DFT results

With r²SCAN+rVV10, we obtain for a Sb atom (in C8H24GeO2SbSi2; bonded to Ge and 2 Si) of the adsorbed product of the step O-Ge(OMe)3* + Sb(SiMe3)3 → O-Ge(OMe)2(Sb(SiMe3)2)* + SiMe3(OMe) (earlier: Ge(OMe)4 binds at O-H and loses OMe as MeOH) on α-cristobalite SiO2(101) with 4.9 single silanols per nm² (coverage 0.61 per nm²) (remark: the product may have lower forms) a bond length Sb-Ge of 2.59 Å, a shortest bond length Sb-Si of 2.60 Å, a longest bond length Sb-Si of 2.61 Å and a height above the adsorbate-free surface's top heavy atom of 3.7 Å.